{"formula": "(010) Ga2Si2O7 surface", "sg": "P21/c, no. 14", "case": "4.7-Å-thick slab", "xc": "HSEsol", "ionization potential (IP) [eV]": 8.63}
{"formula": "(100) CdK2SiTe4 surface", "sg": "I-42m, no. 121", "case": "8.5-Å-thick slab", "xc": "EV93", "ionization potential (IP) [eV]": 5.08}
{"formula": "(11-20) Zn3MgSSe3 surface", "sg": "P3m1, no. 156", "case": "9.9-Å-thick slab", "xc": "r²SCAN", "ionization potential (IP) [eV]": 6.17}
{"formula": "ordered Zr0.25Ti0.75Te2", "case": "two-dimensional (2D) nanosheet", "xc": "HSE", "ionization potential (IP) [eV]": 4.86}
{"formula": "In2Sb2Se3Te3", "sg": "C2/m, no. 12", "case": "two-dimensional (2D) nanosheet, 2-layer", "xc": "HSE06+D3(BJ)", "ionization potential (IP) [eV]": 5.60}
{"formula": "Ra2AsI", "sg": "R-3m", "case": "(11-20) surface, 9.8 Å film", "xc": "r2SCAN+D3(BJ)-ATM", "ionization potential (IP) [eV]": 2.99}
{"formula": "(010) ordered Zr0.75Ti0.25O2 surface", "sg": "Cmmm, no. 65", "case": "10.2-Å-thick slab", "xc": "DFT-LDA", "ionization potential (IP) [eV]": 7.14}
{"formula": "(100) ordered Mg0.5Zn0.5O surface", "sg": "P-4m2, no. 115", "case": "4.9-Å-thick slab", "xc": "HSE", "ionization potential (IP) [eV]": 6.44}